Formula  Theory  Remark  Result
Pd₂Si contact to CdS (10-10)  r2SCAN with HSE06 band edges  this method failed a lab check: a barrier's change between two contacts on one III–V crystal; this method failed a lab check: a barrier's change between two nitrides or other such compounds on Si or Ge  electron barrier height 0.56 eV; hole barrier height 1.60 eV
CaCO₃ (10−14) with a Pt₃Sn (111) overlayer  r2SCAN+rVV10 with HSE06 band edges  -  electron barrier height 4.58 eV
Ni contact to AlGaSb₂ (001)  r2SCAN with HSE06 band edges  this method failed a lab check: a barrier's change between two contacts on one III–V crystal; this method failed a lab check: a barrier's change between two nitrides or other such compounds on Si or Ge  electron barrier height 0.51 eV; hole barrier height 0.33 eV
TaSi₂ contact to diamond (111)  r2SCAN with HSE06 band edges  this method failed its lab check  electron barrier height 4.07 eV; hole barrier height 1.23 eV